WMo2 (P-3m1), -1% biaxial strain in the (0001) plane by r²SCAN => lowest optical phonon at the zone centre (negative if imaginary) 188.2 cm⁻¹